{"compound": "α-cristobalite SiO2(101) with 4.9 single silanols per nm²", "system": "Cl atom (in Cl2Si; bonded to Si; one of 2 alike) of reacted SiCl2 (turned into Cl2HOSi (with OH from the slab, on Si)), coverage 0.61 per nm²", "method": "r²SCAN on r²SCAN+rVV10 geometries", "remark": "other products may be lower", "net Bader charge of the chlorine atom in the ground state [e]": -0.74, "QTAIM charge of Cl in the presence of the core hole, including the hole's charge [e]": 0.03, "Bader electrons gained by the adsorbate upon core-hole creation (overestimates the charge transfer)": 0.52, "spread of the Cl 2p3/2 initial-state shifts across like atoms (highest minus lowest) [eV]": 0.09}
{"compound": "substitutional fluorine impurity (F_O) in amorphous InGaZnO4 prepared by melt quenching at 3 K/ps", "system": "charge -1, as a fluoride ion, with two electrons trapped near it, with F bonded to Zn at 1.91 Å, Zn at 2.15 Å, In at 2.45 Å", "method": "r2SCAN meta-GGA", "remark": "a learned potential made the glass", "maximum harmonic wavenumber ν̃_max of the defect atoms, host held fixed [cm^-1]": 412, "QTAIM charge of that F atom [e]": -0.79}
{"compound": "HCl* → Cl* + H* on Cl-precovered Mo(110) (8.9 Cl atoms/nm²)", "system": "1.12 nm² cell", "method": "r²SCAN+rVV10//rev-vdW-DF2", "remark": "the same calculation in rev-vdW-DF2 missed its lab check on clean surfaces' barriers; the layer rearranges into a higher form than its reference, and a lower one may exist; the barrier may be too high, as the path starts above the reactants' lowest state", "reverse barrier referenced to the products adsorbed separately [eV]": 1.60}
{"compound": "a free-standing (-111) film of 2 cation layers cut from monoclinic (P21/c) HfO2", "system": "with 4 H2O taken up on each face per 44 Å² cell", "method": "LDA on r²SCAN+rVV10 geometries", "remark": "not checked against measurements", "relative energy ΔE taking the bulk m-phase (P21/c) and isolated H2O at 0 K as zero [meV per cation]": -566.2}
{"compound": "ruthenium (0001) surface with a quarter monolayer of oxygen adsorbed at hcp sites in a (2×2) pattern", "system": "reaction SiMe3(NMe2) → SiMe3* + NMe2* (dissociative adsorption), 1.01 nm² cell", "method": "rev-vdW-DF2//r²SCAN+rVV10", "remark": "not checked against measurements", "adsorption energy before reaction (negative if bound) [eV]": -1.02, "product energy referenced to the separated reactants [eV]": -1.43, "reaction energy relative to the separated reactants, product at the best site found [eV]": -1.83}
{"compound": "Si(100)-(2×1), with one OH and one H on each dimer, and every OH on the same side of the row", "system": "reaction O-H* + O-SiH2Cl* → (O)2SiH2* + HCl (later ligand exchange; following O-H* + SiH2Cl2 → O-SiH2Cl* + HCl; the grafted Si is bonded to one O of the surface), 1.18 nm² cell", "method": "RPBE//r²SCAN+rVV10", "remark": "r2SCAN+rVV10 missed its lab check on barriers", "activation energy E_a [eV]": 1.33, "activation energy of the reverse reaction starting from the adsorbed products [eV]": 0.92}
{"compound": "α-aluminium oxide", "space_group": "R-3c, #167", "system": "defect pair of a hydrogen interstitial and a hydrogen interstitial, charge +1, spin 1/2, about C1 symmetry, nucleus: O with 4 Al at 1.86 to 2.00 Å and 2 H at 1.99 to 2.12 Å, 2.12 Å from the atom with the most spin", "method": "DD-PBE0 on HSE06 geometries", "remark": "this charge is never the stable one", "¹⁷O Fermi contact term [MHz]": -29.1, "anisotropic ¹⁷O hyperfine coupling constant b (A∥ = a + 2b) [MHz]": -9.29, "¹⁷O quadrupolar coupling constant C_Q [MHz]": 2.12, "spin-up minus spin-down electron count in the atom's Voronoi cell [electrons]": 0.050}